Calculated properties

| Compound | Space group | System | Functional | Remark | Isotropic ¹¹⁵In hyperfine coupling a [MHz] | Axial ¹¹⁵In hyperfine coupling b (A∥ = a + 2b) [MHz] |
|---|---|---|---|---|---|---|
| InGaZnO4 (indium gallium zinc oxide) | #10 | N_i, Ga and Zn ordered in rows, charge 0, spin 1/2, about Cs symmetry, nucleus: In with 5 O at 2.16 to 2.19 Å and 1 N at 2.18 Å, 2.18 Å from the atom with the most spin | r²SCAN on HSE06 geometries | the isotropic part lacks core polarization | -149 | -4.08 |
| zinc-blende indium monophosphide | #216 | O_P–Si_In complex, charge +1, spin 1/2, about Cs symmetry, nucleus: In with 4 P at 2.55 to 2.57 Å, 4.16 Å from the atom with the most spin, mean of 2 alike | HSE06 | this charge is never the stable one; the isotropic part lacks core polarization | 92.7 | 5.59 |
| cubic diindium trioxide | - | Mo_In, charge +2, spin 1/2, on the In site with 6 O at a mean 2.19 Å, about C2 symmetry, nucleus: In with 6 O at 2.16 to 2.31 Å, 3.82 Å from the atom with the most spin, mean of 2 alike | HSE06 | rough, as it's sensitive to the k-mesh; the isotropic part lacks core polarization | 8.49 | 0.65 |
| wurtzite gallium mononitride | - | In_Ga–V_N complex, charge 0, spin 1/2, about Cs symmetry, nucleus: In with 3 N at 2.15 to 2.20 Å, part of the defect, 2.86 Å from the atom with the most spin | PBEsol on HSE06 geometries | the isotropic part lacks core polarization | 285 | 33.9 |
| diamond cubic elemental silicon | #227 | In_Si–Cr_i complex, charge 0, spin 5/2, about C3v symmetry, nucleus: In with 4 Si at 2.45 to 2.60 Å and 1 Cr at 2.64 Å, part of the defect, 2.64 Å from the atom with the most spin | r²SCAN on HSE06 geometries | rough, as it's sensitive to the k-mesh; the isotropic part lacks core polarization; in a test radical the isotropic part was over 25% off the all-electron value | -16.1 | -3.45 |